DFT results

formula, case, method, remark, stable charge with the Fermi level at the CBM of 4H-SiC [e]
missing C atom near the SiO2/4H-SiC(1-100) interface, "4-fold Si-coordinated site in 4H-SiC, 5.6 Å away from interface 1", r2SCAN, one site in one model; shallow levels aren't counted, -2